DFT results

We ran r2SCAN+rVV10 on the reaction SiMe3* → SiMe2* + Me* (further dissociation; following SiMe3(NMe2) → SiMe3* + NMe2*; the grafted Si is bonded to one Pt of the surface) on Pt(111) surface, no adsorbates or surface termination groups (1.07 nm² cell) (remark: its electronic state is in doubt) and found that its qB(reacting Pt, TS) is -0.06 e, its qB(reacting Si, TS) is 2.63 e and its qB(reacting C, TS) is -0.65 e.